First-principles data

Calculations on a free-standing 2D crystal of CdI2-type Se2Sn (1 layer) with r²SCAN+D3(BJ) yield an electron affinity of 5.21 eV. In experiments on Se2Sn (P-3m1), the electron affinity is 5.18 eV (n-type).
Calculations on the (11-20) surface of YInP2 (space group R-3m) (8.0 Å film) with PET-OMat-S (machine-learned potential) yield a surface energy σ of 0.76 J m-2.
With HSE06@PBE, we obtain for a thin (10-10)-oriented layer of H6MgSr2 (about 9 Å thick (on the ordered crystal's own axes), with Cl for the outermost H) an ionization potential (IP) of 4.68 eV.
Calculations on a (100) slab of BiSbSe3 (space group Pnma, orthorhombic) (17.4 Å film) with DFT (r2SCAN) (remark: doubtful: it includes the strain energy of another functional's geometry) yield a surface energy σ of 0.09 J m-2.
Calculations on the (010) surface of Ta2O5 (space group Pmmn) (19.7 Å film) with DFT-PBE yield an average nearest-neighbor distance of 1.926 Å, a geometric slab thickness excluding atomic radii of 17.65 Å and a shortest interatomic distance of 1.885 Å.
With revPBE, we obtain for Sc2Pt (space group Pnma) a density of states within about 0.4 eV of the Fermi energy of 1.012 states/eV per atom.
Calculations on the (100) surface of CoAuSi2 (space group Pmn21) (7.0 Å film) with DFT-PBEsol yield a surface energy σ of 1.56 J m-2.
With r²SCAN+rVV10, we obtain for a free-standing 2D crystal of MoSe4Ta (space group Cm, monoclinic) (2 layers) a density of states within about 0.2 eV of the Fermi energy of 0.521 states/eV per atom.
With DFT-PBEsol, we obtain for a neutral S vacancy in wurtzite ZnS (space group P63mc) (36-atom cell, Zn-rich) a formation energy E_f of 2.40 eV.
Calculations on AsCaMg2N (space group C2/m, monoclinic) with DFT-PBE yield a mean interatomic distance between nitrogen and its 4 nearest neighbouring atoms of 2.157 Å and a mean interatomic distance between arsenic and its 4 nearest neighbouring atoms of 2.750 Å.
Calculations on AlCuTi2 (space group Pmmm, orthorhombic) with WC yield a density of states within about 0.2 eV of the Fermi energy of 0.989 states/eV per atom and a Fermi velocity averaged over the Fermi surface of 3.062 10⁵ m/s.
Calculations on the (11-20) surface of InAl2NP2 (space group P3m1) (3.7 Å film) with PBEsol+D3(BJ) yield an ionization potential (IP) of 5.78 eV.